| compound | space group | system | theory | remark | surface energy [J/m²] | experiment |
|---|---|---|---|---|---|---|
| Ag3Cd | Pnnm | (100) surface, 5.0 Å film | PBEsol | - | 0.93 | - |
| wurtzite GaP | P63mc | (10-10) surface, 10.0 Å film | PBE | doubtful: it includes the strain energy of another functional's geometry | 0.63 | GaP (F-43m): surface energy = 2 J/m² (single crystal, (111) face, indentation bend fracture) |
| Ta3B2 (100) | P4/mbm | 9.3 Å thick layer | r2SCAN | doubtful: it includes the strain energy of another functional's geometry | 3.48 | - |
| fcc Pd (111) | - | 9.1 Å thick layer | MEAM (force field) | - | 1.43 | Pd (fcc, Fm-3m): mean surface energy = 2.1 J/m² |
| ordered Ga0.5Al0.5Sb (100) | P-4m2 | 15.2 Å thick layer | PBE+D3 | doubtful: it includes the strain energy of another functional's geometry | 0.67 | - |
| Al4GeO8 (001) | C2/m | 22.9 Å thick layer | r2SCAN | doubtful: it includes the strain energy of another functional's geometry | 1.74 | - |
| AuSb2 (001) | Pa-3 | 10.2 Å thick layer | revPBE | doubtful: it includes the strain energy of another functional's geometry | 0.33 | - |
| Ga3NAs2 (100) | I-4m2 | 3.8 Å thick layer | PBE | - | 0.36 | - |
| Co3Ag (100) | Pmmn | 8.2 Å thick layer | PET-OMat-S (machine-learned potential) | - | 1.56 | - |
| OsO2 (001) | P42/mnm | 11.2 Å thick layer | MACE-MPA-0 (machine-learned potential) | - | 1.97 | - |
| CoPd2Ni (110) | Pmmm | 4.3 Å thick layer | PBEsol | - | 1.89 | - |
| Be2YNbSi2 (11-20) | P-3m1 | 7.5 Å thick layer | PET-OMat-S (machine-learned potential) | - | 1.60 | - |
| zinc-blende InP (110) | F-43m | 12.5 Å thick layer | PW91 | doubtful: it includes the strain energy of another functional's geometry | 0.59 | surface energy = 0.86 J/m² ((110) face, fracture surface energy) |
| ordered Cd0.8Hg0.2S (100) | I-4m2 | 8.4 Å thick layer | Stillinger-Weber (force field) | - | 0.87 | - |
| ordered GeS0.2Te0.8 (010) | Cm | 6.1 Å thick layer | PBEsol | - | 0.44 | - |
| LaAgO2 (11-20) | P63/mmc | 3.8 Å thick layer | MACE-MPA-0+D3(BJ) (machine-learned potential) | - | 0.86 | - |